First-principles data

[PET-MAD-S 1.6 (machine-learned potential)] monoclinic rubidium potassium thallium iodide (Rb2KTlI4) in P2/m, #10: heat of formation = -1.61 eV atom⁻¹
[PBEsol+SOC] hexagonal Ca3Al4Sn2 intermetallic in P-62m, #189 (remark: doubtful: it includes the strain energy of another functional's geometry): heat of formation = -0.42 eV atom⁻¹
[PBEsol] tetragonal In2SbTe in P4/mmm, #123: heat of formation = -0.16 eV atom⁻¹
[HSE06] InAlS2 in C2/c: heat of formation = -0.89 eV atom⁻¹